Calculated properties

surface reaction CoCl* → Co* + Cl* on the Al/Co-terminated CoAl(110) surface by harmonic transition-state theory on RPBE//rev-vdW-DF2 (remark: may include the slab's own magnetism; the program warned about an electronic state) -> log10 of the backward rate constant in s⁻¹ (300 °C, per site at unit coverages) 8.5